Calculations on the point defect Ga_C in 3C-silicon carbide (space group F4̄3m, no. 216) (N_defect = 1e20 cm^-3, charge state -1, free-carrier scattering omitted) with PBEsol (partly with r²SCAN force constants) + T-matrix and Boltzmann transport (remark: the same calculation in r2SCAN missed its lab check on dopants that give free carriers; the defect's scattering is probably a little low) yield an average phonon-defect relaxation rate 1/τ at 2 THz, force-constant change only of 0.17 ns⁻¹, an average phonon-defect relaxation rate 1/τ at 3 THz, force-constant change only of 0.96 ns⁻¹, an average phonon-defect relaxation rate 1/τ at 4 THz, force-constant change only of 3.8 ns⁻¹, an average phonon-defect relaxation rate 1/τ at 6 THz, force-constant change only of 52 ns⁻¹, an average phonon-defect relaxation rate 1/τ at 8 THz, force-constant change only of 180 ns⁻¹ and an average phonon-defect relaxation rate 1/τ at 12 THz, force-constant change only of 100 ns⁻¹.